Calculated properties

CdHgSSe (R3m), (11-20) surface, 8.6 Å film by PBE → E_vac − E_VBM 5.67 eV
zinc-blende CdTe (F-43m), (110) surface, 13.8 Å film by PBE → E_vac − E_VBM 5.21 eV [expt.: ionisation energy 5.78 eV ((110) face, photothreshold)]